* triclinic Sr<sub>4</sub>Ni<sub>4</sub>Sb<sub>3</sub>AsN<sub>2</sub> in P1: r2SCAN+rVV10 (remark: doubtful: it includes the strain energy of another functional's geometry) enthalpy of formation -0.71 eV atom⁻¹
* Mn2NiAl3 in P4/mmm, (110) surface, 3.9 Å film: HSE06 theoretical band gap 0.00 eV
* trigonal Ba<sub>2</sub>SrFe<sub>2</sub>SnO<sub>9</sub> in P-3m1: rMS-RPBEl magnetic moment 0.53 Bohr magnetons per atom
* YSc2N in R-3m, neutral Y-on-Sc antisite, 36-atom cell: PBEsol mean density of states in a window of roughly ±0.4 eV centred on E<sub>F</sub> 0.974 states/eV per atom
* orthorhombic ZrCoGa<sub>2</sub> intermetallic in Cmcm, neutral nitrogen interstitial (N<sub>i</sub>), 32-atom supercell: PBEsol mean density of states in a window of roughly ±0.4 eV centred on E<sub>F</sub> 0.535 states/eV per atom
* tetragonal SrPdZnGa<sub>2</sub> intermetallic in I-4m2, neutral vacant palladium site (VPd), 25-atom supercell: PBEsol+DMFT largest long-lived d-shell local moment in the paramagnetic state 0.022 μB, largest instantaneous d-shell magnetic moment 0.658 μB
* Ba7Ca in Fm-3m, Hf substituting for Ca, 1 in 4: r2SCAN (remark: doubtful: a missing or small moment may come from starting with too little spin, or none) mean density of states in a window of roughly ±0.4 eV centred on E<sub>F</sub> 1.708 states/eV per atom
* rhombohedral RbHS(11-20) surface in R3m, t<sub>film</sub> = 7.7 Å: HSE12s electron affinity (EA) 1.48 eV